[r2SCAN+U+rVV10] potassium zinc manganese chloride (KZnMnCl₅) (#15): magnetic moment per atom = 0.0 μB/atom
[DFT-r2SCAN] cesium sodium plutonium oxide (CsNaPuO₃) (#11): CBM effective mass = 17.00 m_e